DFT results

Sc5GeS4 (I4/m) was studied in r2SCAN+rVV10, where its net moment equals 0.0 μB/atom.
Sr7Cu16VO24 (P1) was studied in r2SCAN+U, where its shear modulus equals 41 GPa and its Young's modulus equals 108 GPa.